Simulation summary

Rb2Hf5TaN9 (Cm)
functional: DFT-r2SCAN
formation energy: -1.6 eV/atom

Cu24Al7Sn (Imm2, #44)
functional: DFT-r2SCAN
volume: 12 Å³/atom

germanium ditelluride (GeTe2) (I-42d, #122)
functional: DFT-HSE06
calculated least direct gap: 1.59 eV
calculated band gap with spin-orbit coupling: 0.58 eV
experiment: GeTe2 (phase not stated): optical gap 0.81 eV (film, annealed at 120 °C, partly crystallised, Tauc plot)

LaIrO3 (Pnma, #62)
functional: DFT-r2SCAN
formation energy: -2.2 eV/atom

MgIn3As3Te (C2/m)
functional: r2SCAN+rVV10
remark: the magnetic order is undecided
size of the spin polarisation at Fermi level: 51 %

ScPt5Si (P4/mmm, #123), (112) surface plane
functional: RPBE
adsorption energy of whole CO2 in RPBE: -0.11 eV

LaCu3SeS2 (Pnma, #62), (010) surface plane
functional: r2SCAN+rVV10
surface energy: 0.7 J/m2

TiNi15Cu14H16 (P4, #75), (001) surface plane
functional: RPBE
adsorption energy of H by RPBE: 0.06 eV

Pt2Sc2O7 (Fd-3m), (110) surface
functional: DFT-r2SCAN
ionization potential: 5.9 eV

Si2O3S (C2/m, #12)
functional: r2SCAN+rVV10
formation energy: -2.3 eV/atom

Sr6Mn2Fe2O13 (Cmmm, #65), O self-interstitial (O_i)
functional: DFT-r2SCAN
binding energy of one added O atom: 1.20 eV
volume that one added O atom takes up: -4.7 Å³
change of the cell's net moment with one O atom added: 0.00 μB
size of the change of volume on adding one O atom: 4.7 Å³

Fe2W2MoO12 (Pbcn, #60)
functional: r2SCANh
calculated band gap: 3.6 eV

Sc2Hf4TiTaN10 (Cm)
functional: DFT-r2SCAN
magnetic moment: 0.0 μB/atom

PbZrO4 (Cmmm, #65), neutral O-site vacancy (V_O)
functional: DFT-r2SCAN
change of the net moment by a vacancy: 0.00 μB

ZrNbGaGe3 (C2)
functional: DFT-r2SCAN
shear modulus: 95 GPa
Young's modulus: 230 GPa

Mo2OsIr2N (P3m1, #156)
functional: DFT-r2SCAN
magnetic moment: 0.0 μB/atom